At the r²SCAN level, P on Si's site with added H near the interface of Si3N4 on Si(001) (1.2 Å into the Si from interface 1) (remark: one site in one model; this method missed its lab check) shows a Si–H bond length in charge state 0 of 1.485 Å, a harmonic Si-H bond-stretching frequency, q = 0 of 2212 cm⁻¹, an anharmonic silicon-hydrogen stretching wavenumber, charge 0 of 2149 cm⁻¹, a harmonic ν̃(Si–D) for defect charge 0 of 1592 cm⁻¹ and an anharmonic Si-D LVM wavenumber, q = 0 of 1559 cm⁻¹.
At the r²SCAN+rVV10 level, a 5-layer stack of H-MoTe2 in AbA BcB CaC BcB CaC stacking (atomic planes listed from the bottom, A/B/C for anions and a/b/c for cations) (remark: not checked against measurements) shows a VBM at Γ relative to the vacuum level above of -5.015 eV, a contribution of layer 1 from the bottom to the valence band maximum of 2 %, a contribution of layer 2 from the bottom to the valence band maximum of 20 %, a contribution of layer 3 from the bottom to the valence band maximum of 45 %, a contribution of layer 4 from the bottom to the valence band maximum of 28 % and a contribution of layer 5 from the bottom to the valence band maximum of 5 %.
According to PBE0-D3(BJ)/SMD//B3LYP-D4, the aqueous cleavage of the Si-B bond of SiH2(OH)-BH3⁻ (a cluster model of boron-doped silicon) by acid hydrolysis with H3O⁺ (with 3 extra water molecules treated explicitly, 1 mol L⁻¹ etchant, direct pathway involving no adduct) (remark: this method missed its lab check; probably too high, as the hydronium must stay beside the bond) has a ΔG of the reactant complex vs. separated reactants (25 °C) of 11.6 kJ/mol, a ΔG‡ of the first step (H transfer) measured from the separated reactants at 25 °C of 63.2 kJ/mol, a ΔG of the pre-cleavage intermediate measured from the separated reactants at 25 °C of 3.1 kJ/mol, a ΔG(TS2) relative to separated reactants at 25 °C, Si–O forms and Si–B breaks of 20.4 kJ/mol and a ΔG of the product complex vs. separated reactants (25 °C) of -56.0 kJ/mol.
At the G0W0@ωB97X-D3(BJ)//ωB97X-D3(BJ) level, gaseous AlF2Br (name: bromodifluoroaluminium) shows a binding energy of occupied level 1 counted down from the HOMO, degenerate levels counted once of 11.9 eV.
According to transition-state theory on r²SCAN+rVV10, the etch step COF2(g) → COF (on 1 O) + F (on 1 W) (COF2 breaking its C-F bond) on adsorbate-free m-WO3(001) (cell area 1.08 nm²) (remark: not checked against measurements) has a log10 of the rate per vacant site in s⁻¹ for barrier crossing from the gas phase, 1 Torr and 250 °C of -2.3, a log10 of the rate per vacant site in s⁻¹ for barrier crossing from the gas phase, 1 Torr and 600 °C of -1.1, a base-10 logarithm of the forward rate constant in s⁻¹ at 25 °C, with the adsorbed state as the initial state of -5.2, a base-10 logarithm of the forward rate constant in s⁻¹ at 250 °C, with the adsorbed state as the initial state of 2.1 and a base-10 logarithm of the forward rate constant in s⁻¹ at 600 °C, with the adsorbed state as the initial state of 6.0.
At the RPBE-D3//r²SCAN+rVV10 level, adsorption system of C2H4 on hydroxylated Y2O3(111) (bixbyite), 3.1 bridging OH nm^-2 (undissociated, 0.52 molecules/nm²) (remark: not checked against measurements) shows an adsorption energy (negative if bound) of -0.46 eV.
At the r²SCAN ΔSCF on r²SCAN+rVV10 geometries level, a surface O atom (bonded to 2 Zn, and to Si of the adsorbate; level with the adsorbate-free surface's top heavy atom) beside reacted Si2H6 (split into H4Si2 (on O and Zn) and 2 × H (on Zn)) on unfunctionalized (10-10) face of ZnO in the wurtzite structure (at a coverage of 0.75/nm²) (remark: its lab check passed, but had no case like this; other products may be lower) shows an O 1s core ionization energy (relative to the vacuum level of the surface with no adsorbate, calibrated using one experimental peak) of 536.62 eV, a binding energy offset of the oxygen 1s photoemission peak from the substrate's own peak of 1.15 eV, an initial-state part of BE(O 1s) − BE(substrate O 1s) of 0.67 eV and a final-state contribution to the O 1s core-level shift relative to the substrate peak of 0.48 eV.
At the RPBE on r²SCAN geometries level, a Sb dopant on an Al site (Sb_Al) in ruthenium aluminide (space group Pm-3m) (remark: not checked against measurements) shows a solution energy of Sb relative to bulk Sb and bulk Al of 1.07 eV.
According to r²SCAN+rVV10, BF3 on F-terminated monoclinic ZrO2(-111), 18.0 F per nm² (undissociated, 0.75 molecules/nm²) (remark: not checked against measurements; the surface is metastable, as it has a lower form; a bond of the surface opens) has an adsorption energy (negative if bound) of -0.65 eV.
According to rev-vdW-DF2, the reaction AlH(CH3)2* → Al(CH3)2* + H* on Al/Sc-terminated Al3Sc(111) precovered with 8.6 CH3 per nm² (1.16 nm² cell) (remark: this method missed its lab check on clean surfaces' barriers; it binds differently on the clean surface) has a change in apparent activation energy relative to the clean surface, both measured from the gas phase of 2.00 eV.
According to r²SCAN ΔSCF on r²SCAN+rVV10 geometries, a surface O atom (bonded to H and 2 La, and to Ta of the adsorbate; donating an H bond to O; 0.1 Å below the adsorbate-free surface's top heavy atom) beside the adsorbed product of the step O-H* + O-Ta(NMe2)4* → (O)2Ta(NMe2)3* + HNMe2 (earlier: Ta(NMe2)5 binds at O-H and loses NMe2 as HNMe2) on hydroxylated hexagonal La2O3(0001) surface at a coverage of 10.0 OH nm⁻² (at a coverage of 0.83/nm²) (remark: its lab check passed, but had no case like this; one of several forms of this termination; the surface is metastable, as it has a lower form; the substrate's O line converged slowly; the product may have lower forms) has an initial-state part of BE(O 1s) − BE(substrate O 1s) of 1.45 eV.
At the r²SCAN level, Fe on Ta's site in TiTaN2 (space group I41/amd) (an ordered alloy) shows a Bader charge on Fe of 1.08 e, an atomic magnetic moment of iron of 3.08 Bohr magnetons, an Ω_rel of -0.4 Å3 and a minimum Fe-N distance of 2.17 Å.
According to r²SCAN-D4/SMD//B3LYP-D4, the aqueous oxidation of the Si-Ge bond of Si(OH)3-Ge(SiH3)3 (a cluster model of SiGe) by peracetic acid (3 further explicit waters, etchant at 1 mol/L, multistep oxidation) (remark: this method missed its lab check) has a ΔG of the reactant complex vs. separated reactants (25 °C) of 11.2 kJ/mol, a G_rel of the Si–O bond-forming, H-transfer transition state TS1 (25 °C, zero at separated reactants) of 59.2 kJ/mol, a free energy ΔG of the reaction intermediate referenced to infinitely separated reactants (adduct, 25 °C) of 40.8 kJ/mol, a G(TS2) − G(separated reactants) at 25 °C (TS2: Ge–O formation, Si–Ge and O–O cleavage) of 34.1 kJ/mol and a ΔG of the product complex vs. separated reactants (25 °C) of -432.5 kJ/mol.
At the r²SCAN level, a sulfur–zinc divacancy (v_S–v_Zn) in sphalerite (zinc sulphide) (most stable geometry for each charge state) (remark: not checked against measurements) shows a (0/-2) level relative to the valence band maximum of 1.86 eV, a pressure coefficient of the energy separation from the VBM up to the (0/-2) level of -107 meV/GPa and a pressure coefficient of E_C − ε(0/-2) of 166 meV/GPa.
According to ωB97M-V/C-PCM//B3LYP-D4, the aqueous oxidation of the Si-Si bond of SiH(OH)-SiH2 in the ring SiH(OH)(SiH2)5 (a cluster model of amorphous silicon) by H2O2 (3 further explicit waters, etchant at 1 mol/L, multistep oxidation) (remark: this method missed its lab check) has a ΔG of the reactant complex vs. separated reactants (25 °C) of 21.4 kJ/mol, a G(TS1) − ΣG(isolated reactants) at 25 °C (Si–O bond formation and 3 H transfers) of 96.0 kJ/mol, a free energy ΔG of the reaction intermediate referenced to infinitely separated reactants (adduct, 25 °C) of 70.2 kJ/mol, a free energy of the second transition state (formation of the Si-O bond, cleavage of the Si-Si and O-O bonds and 2 hydrogen transfers) with respect to the isolated reactants at 25 °C of 86.2 kJ/mol and a ΔG of the product complex vs. separated reactants (25 °C) of -500.1 kJ/mol.
At the TASK on r²SCAN geometries level, GaAs:Sn (F-43m, N_Sn = 6.9×10²⁰ cm⁻³, 3.12% of As sites) (without spin-orbit coupling, periodic arrangement of neutral dopant atoms, undoped bulk r2SCAN cell dimensions) (remark: not checked against measurements) shows an E_V − E_F of 0.194 eV and an E_C − E_F of 1.547 eV.